Simulation summary

Calculations on the reaction MoCp(CO)2* → Mo(CO)2* + (Cp)* on Mo(110) with harmonic transition-state theory on optB88-vdW//rev-vdW-DF2 (remark: the same calculation in rev-vdW-DF2 missed its lab check on barriers; a much lower path may exist; DFT didn't follow the whole path) yield a log10 of the forward rate constant in s⁻¹ at 200 °C of -4.7, a log10 of the forward rate constant in s⁻¹ at 300 °C of -1.7, a log10 of the forward rate constant in s⁻¹ at 400 °C of 0.5 and a log10 of the site-normalized backward rate constant in s⁻¹ at unit coverages, 300 °C of 4.4.
With harmonic transition-state theory on optB88-vdW//rev-vdW-DF2, we obtain for CH3C(C)CHC(CH)CH3* → CH3C(C)CHC(C)CH3* + H* on Ru(0001) (remark: the same calculation in rev-vdW-DF2 missed its lab check on barriers) a log10 of the forward rate constant in s⁻¹ at 200 °C of 12.1, a log10 of the forward rate constant in s⁻¹ at 300 °C of 12.3, a log10 of the forward rate constant in s⁻¹ at 400 °C of 12.5 and a log10 of the site-normalized backward rate constant in s⁻¹ at unit coverages, 300 °C of 8.0.